We ran PBEsol against the same mixture relaxed again on SrCoGa4 [Pmma] (compare: mixture) and found that its energy above the competing phase assemblage at the GGA-PBEsol level is 17 meV per atom. When HfNCl [R-3m] is calculated with optB86b-vdW, the enthalpy of formation is -2.05 eV atom⁻¹. When LiHf4N5 [Immm] is calculated with DFT (r2SCAN), the volumetric mass density is 11.57 g/cm3, the atomization energy per atom is 6.93 eV atom⁻¹ and the DOS at the Fermi level is 0.163 per eV per atom. When a Zr4CuP(112) slab [P4/mcc] is calculated with DFT (r2SCAN), the surface energy per unit area is 1.79 J m⁻².